We ran HSE06 on CdKP in P6_3/mmc and found that its calculated band gap is 1.02 eV. When In3AuTi4 in P4/mmm is calculated with r2SCAN, the calculated band gap is 0.00 eV. We ran r2SCAN on Al4InP4N in R3m and found that its calculated band gap is 0.17 eV. We ran MS2 on AuCa2Sb in Fm-3m and found that its calculated band gap is 0.19 eV. We ran GW (G0W0@PBE) on NaNCO in Cmcm and found that its calculated band gap is 7.96 eV. When 6H-SiC in P6_3mc is calculated with HSE06, the calculated band gap is 2.94 eV. Experimentally, it has a band gap of 2.86 eV (6H, 300 K). When MnFeIn2 in P4/mmm is calculated with HISS (remark: doubtful: it relaxed to a cell whose proportions differ from the given one's by over 8%), the calculated band gap is 0.00 eV. When CsK2Sb in Fm-3m is calculated with HSE06, the calculated band gap is 1.60 eV. In experiments on it, the band gap is 1.0 eV (cubic, p-type photocathode). When AlAg in P2_13 is calculated with HSE06, the calculated band gap is 0.00 eV. When Ir3CoNb2 in C2/m is calculated with HSE06, the calculated band gap is 0.00 eV. When W3S2Se4 in P3m1 (in the unit cell of Pt3S2Se4) is calculated with HSE06, the calculated band gap is 0.00 eV. We ran PBE0-1/3 on AlInMgTe4 in I-4 and found that its calculated band gap is 3.36 eV. When CoZrSi in P4/nmm is calculated with HSE06, the calculated band gap is 0.00 eV. We ran PBEsol on LiK2P in R3m (remark: doubtful) and found that its calculated band gap is 0.00 eV. When Al2SrBa2As4 in C2/m (in the unit cell of Ba2CaAl2As4) is calculated with HSE06, the calculated band gap is 0.73 eV. We ran HSE06 on ordered ZrIn0.5Al0.5 in P4/mmm and found that its calculated band gap is 0.00 eV. When ZnK2SiS4 in I-4 is calculated with HSE06, the calculated band gap is 4.45 eV. We ran PBE0 on InSc2YN4 in P4mm (under biaxial strain of +1.5% in the (001) plane) and found that its calculated band gap is 2.20 eV. We ran N12 on ordered Ga0.5Al0.5N in P4/mmm (+1.5% [100] uniaxial strain) and found that its calculated band gap is 1.40 eV. We ran HSEsol on TiScP in P4/nmm and found that its calculated band gap is 0.00 eV. We ran rVV10 on PdTeO3 in P21/m (+0.5% biaxial strain in the (001) plane) and found that its calculated band gap is 0.60 eV. We ran PBEsol on BiLiSr in P-6m2 and found that its calculated band gap is 0.17 eV. When Ta2N in P63/mmc (on the lattice of Re2N) is calculated with HSEsol, the calculated band gap is 0.00 eV. In the lab, unstrained Ta2N (hexagonal, P63/mmc) shows a band gap of 0 eV (metallic, no gap). When Bi4As2Se3 in P-3m1 is calculated with HSE06+D3, the calculated band gap is 0.80 eV. We ran HSE06 on TaYN2 in R-3m and found that its calculated band gap is 0.00 eV. We ran HSE06 on Au2Zr in I4/mmm and found that its calculated band gap is 0.00 eV. We ran HSE06 on TiSiO4 in I-4 (under biaxial strain of -1.5% in the (001) plane) (remark: doubtful: the result may owe much to the strain of another method's geometry) and found that its calculated band gap is 5.91 eV. When FeBaAsO6 in P312 (in the unit cell of BaRuAsO6) is calculated with HSE06, the calculated band gap is 2.16 eV. We ran rSCAN on MgLaPt2Zn2 in P-3m1 and found that its calculated band gap is 0.00 eV. When ordered CuInTe0.5S1.5 in C2 is calculated with HSE06, the calculated band gap is 1.05 eV. We ran HSE06+D3(BJ) on ordered In0.25Al0.5Ga0.25Te0.25Se0.75 in Cm and found that its calculated band gap is 1.49 eV. We ran HISS on CaTi2O4-type Al2MgO4 (uniaxial ε_[100] = +2.25%, ε⊥ = 0) and found that its calculated band gap is 8.19 eV.